DFT results

1. IGZO, O recoil, Ga/Zn-ordered layered cell with b shortest and c longest, coordinated by 3 In and 1 Zn, 182-atom cell, 0 K, kick tilted about 3° from [-100], 30° off the closest bond direction, missing the In atom 1.9 Å downrange by 1.1 Å, one MD trajectory at 17.2 eV recoil energy: r2SCAN molecular dynamics (remark: may be off, as a trajectory didn't conserve energy well) PKA displacement at t = 3.12 fs 0.44 Å, PKA displacement at t = 3.91 fs 0.55 Å, PKA displacement at t = 5.5 fs 0.75 Å, PKA displacement at t = 9.03 fs 1.07 Å, PKA displacement at t = 12.33 fs 1.29 Å, PKA displacement at t = 18.9 fs 1.72 Å
2. zirconia (P2_1/c), baddeleyite cell with a < b < c and β = 99°, tensile strain along [001] under uniaxial-stress conditions: r2SCAN (remark: not checked against measurements; the functionals may not fail in the same way; the crystal gives way abruptly) ε_eng at peak tensile stress 8.1 %
3. zero-bias MIM junction of FE Hf0.5Zr0.5O2(001) (Pca2_1) with W(110) on both sides, 8 cation planes thick, ordered alloy, bcc W strained to fit the film, abrupt single-domain model, polarization counted from cubic fluorite, with 1/2 O removed for each outermost cation at its top interface, polarized toward the top interface: PBEsol with a finer k-mesh on r2SCAN+rVV10 geometries (remark: the same calculation in HSE06 missed its lab check) electron barrier height for polarization directed toward the interface 0.97 eV
4. amorphous In-Ga oxide (In:Ga = 2:1), O atom (bonded to 3 In and 1 Ga; 3.43 Å from the defect) at an O vacancy holding one H (charge -1; as H on metal; the missing O was bonded to 2 In and 2 Ga; nearest metals In at 1.6 Å, In at 2.0 Å, Ga at 2.2 Å, Ga at 3.0 Å and Ga at 3.3 Å): LAK on r2SCAN geometries (remark: such values missed their lab check; a learned potential made the glass; it may ionize in a larger cell; metals trap two of the electrons, and in HSE06 such forms are almost never as stable as charge +1; includes a lasting rearrangement of the glass) ¹⁷O quadrupole coupling constant (C_Q) -1.89 MHz
5. monoclinic hafnium oxide, Lu-for-Hf substitution adjacent to a Zr-for-Hf substitution, charge 0, spin 1/2, about C1 symmetry, nucleus: Zr with 7 O at 2.01 to 2.27 Å, part of the defect, 3.8 Å from the atom with the most spin: PBEsol on HSE06 geometries (remark: the isotropic part lacks core polarization) ⁹¹Zr anisotropic hyperfine coupling constant b (A∥ = a + 2b) -0.03 MHz
6. HCOOH* → CHOH* + O* on ethylbenzene-precovered Ru(10-15) (1.8 molecules/nm²), 1.69 nm² cell, PhEt: ethylbenzene: RPBE//rev-vdW-DF2 (remark: the clean surface was searched harder than the layer; the clean surface's cell may differ in width) E_TS(covered) − E_TS(clean), both relative to the gas phase 0.25 eV
7. the reaction CH3OH* → CH3O* + H* on Rh(111) precovered with 2.5 Me-amd per nm², 1.57 nm² cell, Me-amd: N,N'-dimethylacetamidinate: harmonic transition-state theory on rev-vdW-DF2 (remark: this method missed its lab check on clean surfaces' barriers; any barrier to entering the layer is left out) base-10 logarithm of the reaction probability per incident gas molecule at 300 °C, if not blocked by the layer -2.8
8. TaN(100) (cubic, clean, distorted), surface Ta atom (bonded to 5 N, and to Cl of the adsorbate; 0.7 Å below the adsorbate-free surface's top heavy atom; one of 2 alike) beside intact adsorbed MoCl5, coverage 0.65 × 10¹⁴ cm⁻²: RPBE ΔSCF on r2SCAN+rVV10 geometries (remark: its lab check passed, but had no case like this; the thin slab distorts; the surface is metastable, as it has a lower form; may be in another magnetic state; the slab is probably too thin, so it may be 0.4 eV off; its calibration, in a metal, may not carry over) BE(Ta 4f7/2) relative to the Fermi edge with single-line experimental calibration 23.90 eV